Simulation summary

Within DFT (PBEsol), 3R-calcium disilicide is found to have a C13 of 25.51 GPa, a C33 of 136.2 GPa, a C44 of 46.08 GPa, a Poisson's ratio from the Hill-averaged bulk and shear moduli of 0.205, a longitudinal sound velocity vl (polycrystalline) of 7.296 km s⁻¹ and a polycrystalline shear wave velocity of 4.445 km s⁻¹.
tantalum mononitride in #109 was studied in DFT (PBEsol), where its C13 equals 164.9 GPa, its C33 equals 707.2 GPa, its C44 equals 249.8 GPa, its Poisson's ratio from the Hill-averaged bulk and shear moduli equals 0.202, its longitudinal sound velocity vl (polycrystalline) equals 6.899 km s⁻¹ and its polycrystalline shear wave velocity equals 4.216 km s⁻¹.